wurtzite AlN, Sc_Al–H_i center, charge 0, spin 1/2, about Cs symmetry, nucleus: Al with 4 N at 1.87 to 1.89 Å, 3.98 Å from the atom with the most spin | r²SCAN on HSE06 geometries (remark: this charge is never the stable one) | ²⁷Al nuclear quadrupole coupling constant (NQCC) 1.44 MHz | net spin within the atom's Voronoi cell 0.011 electrons
α-Al2O3, Mn_Al, charge +1, spin 3/2, about C3 symmetry, nucleus: Al with 6 O at 1.84 to 1.99 Å, 2.82 Å from the atom with the most spin, mean of 3 alike | PBEsol on HSE06 geometries | ²⁷Al nuclear quadrupole coupling constant (NQCC) -1.96 MHz | net spin within the atom's Voronoi cell 0.004 electrons